DFT results

r2SCAN+rVV10 gives a substrate-free Hf0.5Zr0.5O2 film with a thickness of 6 cation layers, cut parallel to the (001) plane of the polar Pca21 crystal (polar axis c, Hf and Zr in alternate planes, with 1 × (3 O replaced by 2 N) on each face per 26 Å² cell, faces named by its polarization as cut) (remark: not checked against measurements; the film left that phase as it relaxed, and what it became depends on the search) an average bond length in cation layer 1 from the positive polar surface of 2.074 Å, an average bond length in cation layer 2 from the positive polar surface of 2.104 Å, an average bond length in cation layer 3 from the positive polar surface of 2.122 Å, an average bond length in cation layer 4 from the positive polar surface of 2.121 Å, an average bond length in cation layer 5 from the positive polar surface of 2.105 Å and an average bond length in cation layer 6 from the positive polar surface of 2.073 Å.
r2SCAN+rVV10 gives a free-standing (001) film of 6 cation layers cut from polar orthorhombic (Pca21) HfO2 (polar axis c, at -1.5% biaxial strain, bare, faces named by its polarization as cut) (remark: not checked against measurements; the film left that phase as it relaxed, and what it became depends on the search) an average bond length in cation layer 1 from the positive polar surface of 2.042 Å, an average bond length in cation layer 2 from the positive polar surface of 2.099 Å, an average bond length in cation layer 3 from the positive polar surface of 2.106 Å, an average bond length in cation layer 4 from the positive polar surface of 2.106 Å, an average bond length in cation layer 5 from the positive polar surface of 2.099 Å and an average bond length in cation layer 6 from the positive polar surface of 2.042 Å.
r2SCAN+rVV10 gives a free-standing (111) film of 3 cation layers cut from cubic (Fm-3m) ZrO2 (bare, held to its symmetry) (remark: not checked against measurements; keeps its phase only while its symmetry is held) an average nearest-neighbour bond length in cation plane 1 counted inwards from the surface (mean of upper and lower faces) of 2.200 Å and an average nearest-neighbour bond length in cation plane 2 counted inwards from the surface (mean of upper and lower faces) of 2.192 Å.